DFT results

r²SCAN+rVV10 run on Ru(0001) with 1 ML of H in fcc hollow sites, (dimethylamino)trimethylsilane adsorbed, 1.01 nm² surface unit cell finished: minimum H(molecule)–Ru(surface) distance = 2.95 Å, adsorbate net charge from Bader analysis = 0.04 e
r²SCAN+rVV10 run on bare RuO2(110) surface, H2 adsorbed, 1.18 nm² surface unit cell (remark: r2SCAN+rVV10's magnetism here may be an artefact) finished: minimum H(molecule)–Ru(surface) distance = 1.93 Å, maximum H–H bond elongation in the adsorbed molecule relative to the free molecule = 6 %, adsorbate net charge from Bader analysis = 0.06 e